First-principles data

At the ωB97X-D3(BJ) level, the complex of Si(OCH₃)₄ with atomic chlorine that precedes the gas-phase abstraction yielding Si(OCH₂)(OCH₃)₃ and HCl (multiplicity: doublet) shows a carbon–hydrogen distance for the bond that the reaction cleaves of 1.10 angstrom, a Mayer bond order for the carbon–hydrogen bond that undergoes cleavage in the reaction of 0.97, a separation of the chlorine and hydrogen atoms between which the reaction forms a bond of 3.04 angstrom and a MBO of the Cl–H bond that forms in the reaction of 0.00.